First-principles data

When Ta3WN4 (P-6m2) is calculated with DFT (PBEsol), the DOS within ~0.4 eV of EF is 0.298 states/eV per atom, the polycrystalline shear modulus in the Voigt-Reuss-Hill approximation is 227.3 GPa, the isotropic Young's modulus in the Voigt–Reuss–Hill (VRH) scheme is 567.1 GPa, the c11 is 670.6 GPa, the c12 is 211.1 GPa and the c13 is 199.8 GPa. We ran optB86b-vdW on ReTiV2S8 (Pmm2) and found that its DOS within ~0.4 eV of EF is 0.301 states/eV per atom, its DOS spin polarization near EF is 23.42 % and its maximum spin magnetic moment on a single atom is 0.790 Bohr magnetons. We ran r²SCAN+rVV10 on NiCoMo2Ti8 (I4/mmm) and found that its DOS within ~0.4 eV of EF is 1.339 states/eV per atom. When Ga3AlLa4 (Cm) is calculated with DFT (PBEsol), the DOS within ~0.4 eV of EF is 1.107 states/eV per atom and the highest Gamma-point phonon wavenumber of the calculated cell is 286.8 cm^-1. When Al4AgZnAu4Sr2 (C2/m) (at a pressure of 2 GPa) is calculated with BEEF-vdW, the DOS within ~0.4 eV of EF is 0.355 states/eV per atom. We ran EV93 on Fe3Ti2Sc (P4/mmm) and found that its DOS within ~0.4 eV of EF is 0.883 states/eV per atom. When Hg3ZnLa2Mg4 (Amm2) is calculated with DFT (PBEsol), the DOS within ~0.4 eV of EF is 0.729 states/eV per atom and the highest Gamma-point phonon wavenumber of the calculated cell is 267.8 cm^-1. When GaIn3NAs3 (Cm) is calculated with r2SCAN meta-GGA, the DOS within ~0.4 eV of EF is 0.110 states/eV per atom and the highest Gamma-point phonon wavenumber of the calculated cell is 497.8 cm^-1. When Co2FeIr6Zr3 (C2/m) is calculated with vdW-DF-cx (remark: not the ground state), the DOS within ~0.4 eV of EF is 0.975 states/eV per atom, the DOS spin polarization near EF is -13.21 % and the maximum spin magnetic moment on a single atom is 1.961 Bohr magnetons. We ran r2SCAN meta-GGA on Au3PdScHf (Imm2) and found that its DOS within ~0.4 eV of EF is 0.319 states/eV per atom, its highest Gamma-point phonon wavenumber of the calculated cell is 231.2 cm^-1 and its mixing energy relative to Sc2PdAu3 and Hf2PdAu3 in the P4mm structure is -20.00 meV/atom. We ran GAM on AlInTe2 (C2/m) (remark: doubtful: it relaxed to a cell whose proportions differ from the given one's by over 8%) and found that its DOS within ~0.4 eV of EF is 0.184 states/eV per atom. We ran HISS on RhMg2 (C2/m) and found that its DOS within ~0.4 eV of EF is 0.242 states/eV per atom.